Simulation summary

| compound | space group | case | experimental value | functional | remark | result |
|---|---|---|---|---|---|---|
| BiSe3 | P4/mmm | - | - | DFT-PBE | doubtful | DOS near E_F (about ±0.2 eV) 0.632 states/eV per atom; Fermi-surface average of v_F 8.975 10⁵ m/s |
| MnFe3Ni4 | I4/mmm | +1% uniaxial strain along [001] | - | MACE-MPA-0 (machine-learned potential) | - | ΔE vs. the undeformed cell 0.837 meV/atom; longitudinal stress in uniaxial tension (+) or compression (−) 2.354 GPa |
| zinc-blende gallium arsenide | No. 216 | (110) biaxial strain, ε = -2% | unstrained GaAs (zincblende, F-43m): band gap = 1.43 eV | GW (G₀W₀@PBE) | - | calculated band gap E_g 1.1 eV |
| Ge3Sn3N8 | No. 174 | - | - | rSCAN | - | m_e* 0.18 mₑ |
| PtCu | No. 166 | with the lattice vectors of PtAg | - | PW91 | doubtful | DOS near E_F (about ±0.2 eV) 0.472 states/eV per atom |
| MgAlSe2I | P2/m | - | - | PET-OMat-S+D3(BJ) (machine-learned potential) | - | E_f -0.8 eV/atom |
| CdZnS2 | P3m1 | -2% biaxial strain in the (11-20) plane | - | Stillinger-Weber (force field) | - | softest optical mode frequency at q = 0 (negative if unstable) 108.7 cm-1 |
| FeCo2Ni | No. 187 | - | - | PET-OMat-S (machine-learned potential) | - | isotropic shear modulus μ (Hill approximation) 80.07 GPa; aggregate Young's modulus Y (VRH) 203.9 GPa; C11 301.4 GPa; C12 145.3 GPa; C13 61.65 GPa; C33 239.0 GPa |
| HgMg3S2Se2 | No. 156 | (11-20) biaxial strain, ε = -3% | - | HSE06@PBE | - | calculated min. direct gap 2.037 eV |
| divanadium nitride (V2N) | No. 141 | - | - | DFT-PBEsol | - | DOS near E_F (about ±0.2 eV) 0.877 states/eV per atom |
| α-Ga4GeO8 | - | [010]–[001] shear strain: +4.5% | - | GFN1-xTB (tight binding) | - | ΔE vs. the undeformed cell 3.684 meV/atom; stress in shear 2.255 GPa |
| InSc3O6 | Cm | - | - | MACE-MPA-0 (machine-learned potential) | - | bulk modulus B 143 GPa |